Simulation summary

Compound & System & Theory & Remark & Initial-state O 1s binding-energy shift (relative to its element's mean in the defect-free film) [eV] & Initial-state O 1s binding-energy shift (relative to the same atom without the defect) [eV] \\
\hline
amorphous InGaZnO4 of low density (5.53 g/cm³) & O atom (bonded to 1 In, 1 Ga and 2 Zn; 3.19 Å from the defect) at an O vacancy (charge 0; the missing O was bonded to 2 In and 1 Ga; nearest metals Ga at 1.8 Å, In at 1.8 Å, In at 2.7 Å, Ga at 2.9 Å and Zn at 3.3 Å) & DFT-r2SCAN & not checked against measurements; a learned potential made the glass; with the core hole its sign may differ & -0.70 & -0.39 \\